Simulation summary

When HfZrNb$_2$O$_8$ in I$\bar{4}$2m, No. 121 is calculated with DFT (r2SCAN) (remark: doubtful: it includes the strain energy of another functional's geometry), the E$_{mix}$ (ref. HfNbO$_4$ and ZrNbO$_4$, both P$\bar{4}$m2) is -0.049 meV atom⁻¹.